Formula; Symmetry; Case; Theory; Remark; ΔE_sub [eV]
hexagonal B₆MoZr₂; P6/mmm, #191; Hf substituting for Zr, on 1 of 12 sublattice sites; HSE; doubtful: it includes the strain energy of another functional's geometry; 0.11
tetragonal NNi₆Zn₂; P4/mmm, #123; Hg substituting for Zn, on 1 of 8 sublattice sites; r²SCAN; -; 1.22
rhombohedral NSr₃Zn; R3̄m, #166; Ni substituting for Zn, on 1 of 7 sublattice sites; r²SCAN; -; 1.29
monoclinic CdHg₆Te₇; Cm, #8; Bi substituting for Te (site 2 of 7), on 1 of 21 sublattice sites; OFR2; doubtful: it includes the strain energy of another functional's geometry; 1.29
hexagonal PSn₃Zr₅; P6₃/mcm, #193; Cd substituting for Sn, on 1 of 12 sublattice sites; r2SCAN+rVV10; -; 1.64
orthorhombic Mg₂OS; Pmmn, #59; Po substituting for S, on 1 of 8 sublattice sites; r2SCAN+D3(BJ)-ATM; -; 3.27
hexagonal Nb₃Te₄; P6₃/m, #176; Cl substituting for Te (6-fold site), on 1 of 16 sublattice sites; AM05; doubtful: it includes the strain energy of another functional's geometry; 0.30
trigonal PdPt₂Zn₃Zr₃; P31m, #157; Al substituting for Zn, on 1 of 9 sublattice sites; rev-vdW-DF2; doubtful: it includes the strain energy of another functional's geometry; -0.67
L12 FePd3; Pm-3m; Mo substituting for Fe, 1 in 8; MS-PBEl; doubtful: it includes the strain energy of another functional's geometry; 0.26
Sc2GaAlN4; Pm; Zn substituting for Ga, 1 in 4; GGA-PBEsol; -; 2.50
tetragonal Ga₂Se₂Te; I4₁md, #109; Br substituting for Se, on 1 of 16 sublattice sites; DFT-LDA; doubtful: it includes the strain energy of another functional's geometry; 0.68
tetragonal CuHfPd; P4/nmm, #129; Co substituting for Pd, on 1 of 8 sublattice sites; GAM; -; 1.12
tetragonal Ge₄HfNi₂Zr; P4mm, #99; Pt substituting for Ni, on 1 of 8 sublattice sites; HSE; -; -0.34
Cu2InMnSe4; I-42m; Ti substituting for Mn, 1 in 4; GGA-PBEsol; -; -1.55
monoclinic CuTe₂Y; P2/m, #10; As substituting for Te (next to 2 Cu), on 1 of 16 sublattice sites; SOGGA; -; 0.64
YB4; P4/mbm; Al substituting for B (site 1 of 3), 1 in 32; PET-MAD-S 1.6 (machine-learned potential); -; 4.76
orthorhombic Co₃Ni₅; Cmmm, #65; Al substituting for Ni (site 3 of 3), on 1 of 20 sublattice sites; MACE-MPA-0 (machine-learned potential); -; -0.94
rhombohedral Al₆InSb₇; R3m, #160; Hg substituting for In, on 1 of 4 sublattice sites; GGA-PBEsol; -; 0.53
zinc-blende boron phosphide; F4̄3m, #216; Pt substituting for B, on 1 of 27 sublattice sites; GGA-PBEsol; doubtful; 2.86
tetragonal Ir₃Ru; P4/mmm, #123; Pd substituting for Ir (next to 8 Ir and 4 Ru), on 1 of 24 sublattice sites; r2SCAN+rVV10; -; 0.59
beta-strontium orthosilicate; -; Ba substituting for Sr (8-fold site), on 1 of 8 sublattice sites; GGA-PBEsol; -; 0.36
tetragonal Ba₂IrO₄; I4/mmm, #139; Si substituting for O (next to 1 Ir), on 1 of 20 sublattice sites; r²SCAN; -; 6.73
Zr3TaWC5; R3m; Hf substituting for Zr (site 3 of 3), 1 in 12; mBEEF; doubtful: it includes the strain energy of another functional's geometry; -0.55
Mn₂NiO₈; -; Ru substituting for Mn in a sheet, on 1 of 6 sublattice sites; r2SCAN+rVV10; -; 2.22
trigonal AuCu₂In₄Ni₅; P3m1, #156; Co substituting for Cu (next to 3 Au, 5 In and 6 Ni), on 1 of 6 sublattice sites; r²SCAN; -; 0.26
tetragonal AlHfPd₆; P4/mmm, #123; Ni substituting for Pd (next to 4 Hf and 8 Pd), on 1 of 24 sublattice sites; BEEF-vdW; doubtful: it includes the strain energy of another functional's geometry; 0.52
Zn3V2O8; Cmce; Ti substituting for Zn (site 2 of 2), 1 in 6; r²SCAN; -; -2.95
tetragonal AlPt₃; P4/mbm, #127; In substituting for Al, on 1 of 8 sublattice sites; GGA-PBEsol; -; 1.61
monoclinic F₂H₂Sn; P2₁, #4; Ga substituting for Sn, on 1 of 6 sublattice sites; DFT-LDA; doubtful: it includes the strain energy of another functional's geometry; 0.92
Ge; P-3m1; V substituting for Ge, 1 in 36; PET-OMat-S+D3(BJ) (machine-learned potential); -; 2.58
trigonal Co₂Ge₂ScZn; P3̄m1, #164; Ni substituting for Co, on 1 of 12 sublattice sites; r2SCAN-L; doubtful: it includes the strain energy of another functional's geometry; -0.25
HfZr3Ta2N6; Cm; O substituting for N (next to 2 Hf, 2 Ta and 2 Zr), 1 in 18; GGA-PBEsol; -; -1.11